Computed values

Within GGA-PBEsol, the Co-Pt compound CoPt$_{7}$ (Fm$\bar{3}$m) (+2% (001) biaxial strain) is found to have a spin polarization around the Fermi energy of -33.62 %, a largest local magnetic moment (spin contribution) of 2.091 Bohr magnetons, a MAE (positive for easy axis) of -0.038 meV/atom, a magneto-crystalline anisotropy energy (MAE) per volume (positive values favour an easy axis) of -0.409 MJ/m³, a μ$_{orb}$ of the most magnetic element of 0.042 Bohr magnetons and an E$_{strain}$ of 10.80 meV/atom.
the Mn-Au-Sn compound Mn$_{4}$AuSn$_{5}$ (P4/mmm) was studied in BEEF-vdW, where its spin polarization around the Fermi energy equals -27.15 % and its largest local magnetic moment (spin contribution) equals 2.969 Bohr magnetons.
hafnium vanadium sulfide (Hf$_{2}$VS$_{6}$) (R$\bar{3}$) was studied in LDA, where its spin polarization around the Fermi energy equals 95.75 % and its largest local magnetic moment (spin contribution) equals 0.950 Bohr magnetons.
Cs2KTiF6 (Fm-3m) was studied in GGA-PBEsol, where its spin polarization around the Fermi energy equals 100 % and its largest local magnetic moment (spin contribution) equals 0.801 Bohr magnetons.
the U-Co compound UCo$_{2}$ (Fd$\bar{3}$m) was studied in optB86b-vdW, where its spin polarization around the Fermi energy equals 26.44 % and its largest local magnetic moment (spin contribution) equals 0.872 Bohr magnetons.
Zr2TaMn3 (P4/mmm) (+1.6% uniaxial strain along [001]) was studied in r²SCAN (remark: doubtful), where its spin polarization around the Fermi energy equals -34.80 %.
Eu4 O1 Sb2 (I4/mmm) (+2.4% (001) biaxial strain) was studied in GGA-PBEsol, where its spin polarization around the Fermi energy equals 98.31 %, its largest local magnetic moment (spin contribution) equals 6.639 Bohr magnetons, its E$_{strain}$ equals 10.05 meV/atom and its average in-plane stress (tensile positive) equals 2.539 GPa.
Within GGA-PBEsol, CaCuCl4 (I4/mcm) is found to have a spin polarization around the Fermi energy of -7.93 % and a largest local magnetic moment (spin contribution) of 0.419 Bohr magnetons.
VIn3O6 (R3) (spins ferromagnetic) was studied in GGA-PBEsol, where its spin polarization around the Fermi energy equals 93.67 % and its largest local magnetic moment (spin contribution) equals 1.694 Bohr magnetons.
Within r²SCAN, manganese nickel molybdenum oxide (Mn$_{2}$NiMoO$_{6}$) (R3) (at p = 2 GPa) (remark: doubtful: the average over energy may be far from the value at the Fermi level itself, and can even change the other way) is found to have a spin polarization around the Fermi energy of -97.06 %.
potassium ruthenium oxide (KRuO$_{3}$) (P2$_{1}$/m) was studied in r²SCAN (remark: doubtful: two programs disagree under PBEsol), where its spin polarization around the Fermi energy equals 99.94 %.
Within AM05, the Co-Cu-In compound Co$_{2}$Cu$_{3}$In$_{5}$ (P3m1) is found to have a spin polarization around the Fermi energy of -24.71 % and a largest local magnetic moment (spin contribution) of 0.786 Bohr magnetons.
Within r²SCAN, sodium gold manganese telluride (NaAu$_{3}$MnTe$_{4}$) (P$\bar{4}$3m) is found to have a spin polarization around the Fermi energy of 15.24 % and a largest local magnetic moment (spin contribution) of 4.019 Bohr magnetons.
gadolinium telluride (GdTe$_{2}$) (P4/nmm) (uniaxial [001] strain of +1%) was studied in HSE06, where its spin polarization around the Fermi energy equals 12.02 % and its largest local magnetic moment (spin contribution) equals 6.895 Bohr magnetons.
the Pd-Co-In compound Pd$_{3}$Co$_{2}$In$_{2}$ (C2/m) was studied in MVS, where its spin polarization around the Fermi energy equals -58.33 % and its largest local magnetic moment (spin contribution) equals 1.946 Bohr magnetons.
Within BEEF-vdW, chromium gallium selenide (Cr$_{2}$Ga$_{2}$Se$_{5}$) (P$\bar{3}$m1) (remark: doubtful) is found to have a spin polarization around the Fermi energy of 78.64 %.